Calculated properties

formula; space group; functional; result
RbK3Np2Se6; C2/m; r2SCAN+rVV10; "effective mass of holes in the b direction 0.80 m_e; hole effective mass at 6° from the c axis 3.6 m_e; hole mass 6° off the bc-plane normal 13 m_e"
AgIn5Se8; C2; r2SCAN+rVV10; "m*h (10° off [101]) 0.52 m_e; m*h (9° off [10−1]) 0.94 m_e; effective mass of holes in the b direction 1.2 m_e"
Hg2PaBr4; C2/m; r2SCAN+rVV10; "effective mass of holes along c* 0.71 m_e; a-axis hole effective mass 3.3 m_e; effective mass of holes in the b direction 3.7 m_e"
PbRhIO6; P312; r2SCAN meta-GGA; "effective hole mass parallel to the ab plane 4.0 m_e; hole eff. mass (c direction) 1.9 m_e"
BaFe4Sb2O12; I4/m; r2SCAN+U; "effective hole mass parallel to the ab plane 5.3 m_e; hole eff. mass (c direction) 6.3 m_e"
BaMgS2; Cmcm; r2SCAN+rVV10; "hole eff. mass (c direction) 0.37 m_e; effective mass of holes in the b direction 3.2 m_e; a-axis hole effective mass 6.3 m_e"
Sn3S2I2; C2/m; r2SCAN+rVV10; "m* of holes at 22° from the normal to (001) 0.24 m_e; m*h (4° off [10−1]) 0.42 m_e; effective mass of holes in the b direction 0.51 m_e"
LuCuS2; Pnma; r2SCAN meta-GGA; "effective mass of holes in the b direction 0.82 m_e; hole eff. mass (c direction) 1.2 m_e; a-axis hole effective mass 1.8 m_e"
CoSeCl; P21/m; r2SCAN+rVV10; "hole mass 18° off the bc-plane normal 2.2 m_e; effective mass of holes in the b direction 3.3 m_e; hole effective mass at 18° from the c axis 4.8 m_e"
Sr3Rh2O6; R-3c; r2SCAN meta-GGA; "effective hole mass parallel to the ab plane 9.3 m_e; hole eff. mass (c direction) 1.5 m_e"
Na3Ag2HP4O14; P-1; r2SCAN meta-GGA; m*h (∥ [110]) 8.7 m_e
Cs2Rb2CdAs2; R-3m; r2SCAN+rVV10; "effective hole mass parallel to the ab plane 1.8 m_e; hole eff. mass (c direction) 1.2 m_e"
Na2HfCl6; R-3; r2SCAN+rVV10; "effective hole mass parallel to the ab plane 3.8 m_e; hole eff. mass (c direction) 0.81 m_e"
hexagonal antiperovskite Ba3SbN; -; r2SCAN+rVV10; "effective hole mass parallel to the ab plane 0.51 m_e; hole eff. mass (c direction) 0.19 m_e"
Lu2SeS2; Immm; r2SCAN+rVV10; "a-axis hole effective mass 0.47 m_e; hole eff. mass (c direction) 0.47 m_e; effective mass of holes in the b direction 1.4 m_e"
Zn2PaNpO8; C2/m; r2SCAN meta-GGA; "a-axis hole effective mass 0.76 m_e; effective mass of holes along c* 6.8 m_e; effective mass of holes in the b direction 22 m_e"